Crystal & Case & Theory & Remark & Result \\
\hline
NH2-terminated α-cristobalite SiO2(101) (4.9 NH2/nm²) & band of the N-H stretch of weakly hydrogen-bonded NH2 bonded to Hf and Si (one mode per cell) at the reacting site after the step N-H* + HfCl4 → N-HfCl3* + HCl, slab model with a cell area of 1.6 nm² & HSE06-D3(BJ) & one of several forms of this termination; the product may have lower forms & mean length of the bonds involved in the stretch 1.021 angstrom \\
(2×1)-reconstructed Si(100) surface with each dimer atom capped by a single H & band of the C-C stretch of CH3 bonded to C (mixed with the N-C stretch of CH3 bonded to N; N-C stretch of CH2 bonded to C and N; the 2nd highest in wavenumber of 3 such; one mode per cell) at the reacting site after the step Si-H* + Hf(NEtMe)4 → Si-Hf(NEtMe)3* + HNEtMe, slab model with a cell area of 1.2 nm² & r2SCAN+rVV10 & the product may have lower forms & mean length of the bonds involved in the stretch 1.522 angstrom; bond-projected interatomic force constant in Cartesian coordinates 17.6 eV/Å²; assigned motion's contribution to the vibrational band 28 % \\
β-Si3N4(0001) covered with OH (6.0 nm⁻²) and NH (6.0 nm⁻²) & band of the N-H stretch of hydrogen-bonded NH bonded to two Si (one mode per cell) at the reacting site before the step O-H* + Hf(NMe2)4 → O-Hf(NMe2)3* + HNMe2, slab model with a cell area of 1.5 nm² & GGA-PBEsol & - & mean length of the bonds involved in the stretch 1.038 angstrom \\
amorphous InGaZnO4 surface model (OH coverage = 6.9 nm⁻²) & band of the Ga-O stretch of OH bonded to Ga (the lower in wavenumber of 2 such; one mode per cell) at the reacting site after the step O-ZrCl3* + H2O → O-ZrCl2(OH)* + HCl (earlier: ZrCl4 binds at O-H and loses Cl as HCl), slab model with a cell area of 1.2 nm² & rev-vdW-DF2 & one small patch, and a learned potential made the glass; other bonds also changed, which the equation doesn't show; the product may have lower forms & mean length of the bonds involved in the stretch 1.830 angstrom \\
pristine AlN(10-10) & band of the symmetric C-H stretch of CH3 bonded to N (6 modes per cell) at the reacting site after the step Hf(NMe2)4 → Hf(NMe2)3* + NMe2*, slab model with a cell area of 0.9 nm² & r2SCAN+rVV10 & the product may have lower forms & mean length of the bonds involved in the stretch 1.101 angstrom; bond-projected interatomic force constant in Cartesian coordinates 27.4 eV/Å² \\
uncovered (0001) face of ruthenium & band of the C-H stretch of CH3 bonded to N (the lower in wavenumber of 2 such; 2 modes per cell) at the reacting site before the step SiMe3* → SiMe2* + Me* (earlier: SiMe3(NMe2) dissociates at its bond to NMe2), slab model with a cell area of 1.0 nm² & GGA-PBEsol & - & mean length of the bonds involved in the stretch 1.127 angstrom \\
bare Mo(110) & band of the W-F stretch of F bonded to W (one mode per cell) at the reacting site before the step WF5* → WF4* + F* (earlier: WF6 dissociates at its bond to F), 1.1 nm² cell & rev-vdW-DF2 & - & mean length of the bonds involved in the stretch 1.924 angstrom \\
hydroxylated m-HfO2(-111) surface (OH coverage: 2.3 nm⁻² terminal, 2.3 nm⁻² bridging) & band of the O-H stretch of hydrogen-bonded OH bonded to two Hf (the highest in wavenumber of 3 such; one mode per cell) at the reacting site after the step O-H* + TiCl4 → O-TiCl3* + HCl, slab model with a cell area of 1.3 nm² & GGA-PBEsol & the product may have lower forms & mean length of the bonds involved in the stretch 0.991 angstrom \\
hydroxylated α-Al2O3(0001) surface with 15.3 bridging OH groups per nm² & band of the antisymmetric Si-C stretch of CH3 bonded to Si (mixed with the Al-O stretch of OH bonded to two Al; rock of CH3 bonded to Si; 2 modes per cell) at the reacting site after the step O-H* + SiMe3(NMe2) → O-SiMe3* + HNMe2, slab model with a cell area of 1.4 nm² & rev-vdW-DF2 & the product may have lower forms & mean length of the bonds involved in the stretch 1.890 angstrom \\